At the BLYP level, GaTa$_2$C MAX phase [P6$_3$/mmc] (+1% biaxial strain in the (0001) plane) shows an average volume per atom of 15.1 Å^3/atom.